Ca3Fe2TiO8 (space group P21); r2SCAN+U; bulk over shear modulus 2.19; longitudinal sound speed 7.80 km/s; transverse sound speed 4.16 km/s; mean sound speed 4.65 km/s; Debye temperature 604 K; minimum lattice thermal conductivity 1.7 W/(m K)
C14H18O2 (space group P-1); r2SCAN+rVV10; bulk over shear modulus 2.62; longitudinal sound speed 3.75 km/s; transverse sound speed 1.89 km/s; mean sound speed 2.11 km/s; Debye temperature 313 K; minimum lattice thermal conductivity 1.0 W/(m K)
Cs₂NaGdP₂ (space group Ibam, no. 72); r2SCAN+rVV10; bulk over shear modulus 2.14; longitudinal sound speed 3.09 km/s; transverse sound speed 1.66 km/s; mean sound speed 1.85 km/s; Debye temperature 171 K; minimum lattice thermal conductivity 0.34 W/(m K)
Cs₃In₂Cl₉ (space group R3̄c, no. 167); r2SCAN+rVV10; bulk over shear modulus 1.81; longitudinal sound speed 2.89 km/s; transverse sound speed 1.63 km/s; mean sound speed 1.81 km/s; Debye temperature 175 K; minimum lattice thermal conductivity 0.36 W/(m K)
TaVGaC (space group P3̄m1, no. 164); DFT (r2SCAN) (remark: metallic, and in good metals electrons carry most of the heat); bulk over shear modulus 1.69; longitudinal sound speed 5.91 km/s; transverse sound speed 3.40 km/s; mean sound speed 3.78 km/s; Debye temperature 477 K; minimum lattice thermal conductivity 1.3 W/(m K)
Nb₃Mn₂Co₇ (space group R3̄m, no. 166); DFT (r2SCAN) (remark: metallic, and in good metals electrons carry most of the heat); bulk over shear modulus 2.09; longitudinal sound speed 5.50 km/s; transverse sound speed 2.97 km/s; mean sound speed 3.32 km/s; Debye temperature 420 K; minimum lattice thermal conductivity 1.2 W/(m K)
TiTaB4 (space group Immm); DFT (r2SCAN) (remark: metallic, and in good metals electrons carry most of the heat); bulk over shear modulus 1.15; longitudinal sound speed 8.57 km/s; transverse sound speed 5.43 km/s; mean sound speed 5.97 km/s; Debye temperature 861 K; minimum lattice thermal conductivity 2.5 W/(m K)
PtSnS (space group Pca21); DFT (r2SCAN); bulk over shear modulus 1.87; longitudinal sound speed 4.69 km/s; transverse sound speed 2.62 km/s; mean sound speed 2.92 km/s; Debye temperature 323 K; minimum lattice thermal conductivity 0.76 W/(m K)
WMoNiB2 (space group Imm2); DFT (r2SCAN) (remark: metallic, and in good metals electrons carry most of the heat); bulk over shear modulus 1.63; longitudinal sound speed 7.17 km/s; transverse sound speed 4.16 km/s; mean sound speed 4.62 km/s; Debye temperature 634 K; minimum lattice thermal conductivity 1.8 W/(m K)
RbSbBrF₃ (space group P1̄, no. 2); DFT (r2SCAN); bulk over shear modulus 1.96; longitudinal sound speed 2.63 km/s; transverse sound speed 1.45 km/s; mean sound speed 1.61 km/s; Debye temperature 170 K; minimum lattice thermal conductivity 0.38 W/(m K)
Sc₂ZrNiAu₂Al₃ (space group Amm2, no. 38); DFT (r2SCAN) (remark: metallic, and in good metals electrons carry most of the heat); bulk over shear modulus 2.56; longitudinal sound speed 5.05 km/s; transverse sound speed 2.56 km/s; mean sound speed 2.87 km/s; Debye temperature 328 K; minimum lattice thermal conductivity 0.84 W/(m K)
BaAgAu4In2 (space group R-3m); DFT (r2SCAN) (remark: metallic, and in good metals electrons carry most of the heat); bulk over shear modulus 5.51; longitudinal sound speed 2.70 km/s; transverse sound speed 1.03 km/s; mean sound speed 1.17 km/s; Debye temperature 122 K; minimum lattice thermal conductivity 0.33 W/(m K)